1. Sr20Ge11 [Amm2, #38]: DFT (r2SCAN) cell volume per atom 33.8 Å3/atom
2. V2PdF12 [P2_1, #4]: r2SCAN+U+rVV10 cell volume per atom 12.4 Å3/atom
3. Nd6Mg23Si [Fm-3m]: DFT (r2SCAN) (remark: 4f moments left out) magnetic moment 0.00 Bohr magnetons per atom
4. NaRhS2 [R-3m]: DFT (r2SCAN) cell volume per atom 17.6 Å3/atom
5. Ba2GeSi3 [Pnma, #62]: hybrid DFT (HSE06) calculated band-gap energy 1.14 eV
6. Ti2P3 [R-3m, #166], (0001)-oriented surface, slab: large: the study of adsorption in BEEF-vdW (on RPBE's structures) standard deviation σ_BEEF of the binding energy of adsorbed CO 0.18 eV
7. LaCu16Zn8Ge7S31Br [Cm]: B3LYP magnetic moment 0.00 Bohr magnetons per atom
8. FeCoN2 [P-4m2, #115], (112)-oriented surface: DFT (r2SCAN) specific surface energy 1.50 J/m^2
9. Ge2V2O7 [C2/c, #15]: r2SCAN+U largest local moment 1.45 μ_B, magnetization 0.00 T, magnetic energy difference ΔE = E_other − EFM (lowest-energy other order) -3 meV per magnetic atom
10. WTaHf3Si3N [P6_322, #182], (11-20)-oriented surface: DFT (r2SCAN) specific surface energy 2.31 J/m^2
11. BeZrHfGe3Se [P4/nmm, #129]: DFT (r2SCAN) G-modulus 82 GPa, Young's modulus 201 GPa
12. Au11PtTa3Ti17C16 [Cm, #8]: DFT (r2SCAN) D_calc 10.57 g/cm3, E_hull (compound itself excluded from the hull) 31 meV/atom, cohesion energy 6.36 eV per atom, DOS(EF) 0.37 per eV per atom
13. CsThSnP3 [Cmcm], no spin: DFT (r2SCAN) E_f -0.47 eV per atom
14. BeCo3Al8O16 [P63mc], neutral O vacancy, O-rich: r2SCAN+U E_form 6.57 eV
15. GaAsSe [P3m1, #156], hydrogen interstitial defect (H_i): r2SCAN+rVV10, against HSE06's band edges donor energy level below the bottom of the conduction band 0.82 eV, acceptor ionization energy 0.19 eV, deepest defect transition level, from the nearer of the VBM and CBM 0.19 eV, ΔE_form(H_i, q = +1) at the VBM 1.48 eV
16. W6GdLa3O23S [P1, #1]: DFT (r2SCAN) (remark: the magnetic order is undecided) magnetic moment 0.21 Bohr magnetons per atom
17. NiLi2O3 [C2/c, #15]: r2SCAN+U cell volume per atom 7.8 Å3/atom
18. RbCsC2O4 [P2_1/c, #14]: r2SCAN+rVV10 self-trapped hole (STH) level above Ev 2.95 eV, self-trapping energy EST of a hole 1.24 eV
19. InPd8B [P-31m, #162]: DFT (r2SCAN) magnetic moment 0.00 Bohr magnetons per atom
20. Sn7Cs24As2Te23 [P1, #1], (100)-oriented surface: DFT (r2SCAN) specific surface energy 0.19 J/m^2
21. Pt4Ag3Au5 [P-62m]: DFT (PBEsol) cell volume per atom 16.2 Å3/atom
22. Ga2Tl2Se3S [Fmm2, #42]: DFT (r2SCAN) magnetic moment 0.00 Bohr magnetons per atom
23. TiMnSr4O8 [Cmmm, #65]: r2SCAN+U calculated smallest valence-to-conduction band separation at the same k-point 2.13 eV
24. Mg2PN3 [Cc, #9], (110)-oriented surface: DFT (r2SCAN) (remark: may be polar) specific surface energy 2.25 J/m^2
25. Nb2NaKTe4 [Pnnm, #58]: hybrid DFT (HSE06) calculated smallest valence-to-conduction band separation at the same k-point 0.88 eV, calculated band gap with SOC 0.76 eV
26. PdHg8Ag16Ge8S31 [P1, #1]: r2SCANh calculated band-gap energy 1.82 eV
27. PdDySb [Pnma, #62]: DFT (r2SCAN) cell volume per atom 22.0 Å3/atom
28. LiSiSe2 [P-1, #2]: DFT (r2SCAN) cell volume per atom 23.3 Å3/atom
29. AuSr [Cmcm, #63]: r2SCAN+rVV10 G-modulus 20 GPa, Young's modulus 51 GPa
30. Ga4Mg7PbAg4Se16 [P-4, #81]: HSEsol D_calc 4.75 g/cm3
31. TaCsN2 [I-42d, #122], (100)-oriented surface: band alignment in G0W0 (on r2SCAN's bands) (remark: a learned potential puts a cut that couldn't be used 0.18 J/m² lower) G0W0 ionization potential of the most stable surface 3.81 eV, E_vac − E_CBM (G_0W_0) 0.31 eV
32. ilmenite-type LiAsO3 [R-3], (0001) surface, atoms: as cut, against: InP: band alignment (HSE06, as a correction to r2SCAN+rVV10) HSE06 CBO vs. InP 3.78 eV, Ev(InP) − Ev at the HSE06 level 0.67 eV, barrier height min(Φe, Φh) from InP at the HSE06 level 0.67 eV